DFT results

tetragonal ZrTiSi (001) (space group I4/mmm, no. 139) (14.7 Å film) was studied in HSE12s, where its E_vac − EF equals 3.33 eV.

A neutral vacant Ca site (next to 10 Al and 3 Pd) in orthorhombic Ca2PdCuAl4 (space group Amm2, no. 38) (32-atom cell) was studied in GGA-PBEsol, where its electronic DOS in a window of about ±0.4 eV centered on the Fermi energy equals 0.414 states/eV per atom.

A Ge atom occupying a Mo lattice site in alpha-MoO3 (25% Ge) was studied in DSH, where its theoretical HOMO-LUMO energy gap ΔEHL equals 2.929 eV, its net spin magnetization integrated over the cell equals 2 μB and its highest spin magnetic moment among all atomic sites equals 0.889 μB.

Within SevenNet-l3i5 (machine-learned potential), trigonal Ru3Ir2Ni (space group P3m1, no. 156) is found to have an average volume per atom of 14.0 Å³ per atom.

Within TASK, the (010) surface of lithium azide (LiN3) (9.9 Å film) is found to have an ionization potential (IP) of 6.17 eV.

Within optB88-vdW, a B atom occupying a N lattice site in Z phase (NbCrN) (1 in 8) is found to have an electronic DOS in a window of about ±0.4 eV centered on the Fermi energy of 0.419 states/eV per atom.

A Cu atom occupying a Ni lattice site (site 2 of 4) in tetragonal PdNi7 (space group P4/mmm, no. 123) (14.3% Cu) was studied in MS-PBEl, where its electronic DOS in a window of about ±0.4 eV centered on the Fermi energy equals 1.093 states/eV per atom, its spin polarisation of the electronic states near the Fermi level equals -66.61 %, its net spin magnetization integrated over the cell equals 4.522 μB and its highest spin magnetic moment among all atomic sites equals 0.839 μB.

Within HSE, rhombohedral NiCu2Sn4 (10-11) (space group R-3m, no. 166) (10.8 Å film) (remark: doubtful: it includes the strain energy of another functional's geometry) is found to have a specific surface energy of 0.72 J/m^2.

Within r²SCAN, a neutral Sn vacancy in BaAlSnH (space group P3m1) (36-atom cell) (remark: doubtful) is found to have a net spin magnetization integrated over the cell of 0.500 μB and a highest spin magnetic moment among all atomic sites of 0.011 μB.

Within HSE, a neutral C vacancy in AgNCO (space group R-3) (24-atom cell, from the pure elements) is found to have a formation energy of 0.33 eV.

Within MS-B86bl, monoclinic HfTaSe2Te2 (space group C2/m, no. 12) (remark: doubtful: it includes the strain energy of another functional's geometry) is found to have an E_form of -0.75 eV/atom.

Within GGA-PBEsol, a neutral Ba vacancy in Ba2IrAgC (space group P4/mmm) (30-atom cell) is found to have an electronic DOS in a window of about ±0.4 eV centered on the Fermi energy of 0.390 states/eV per atom.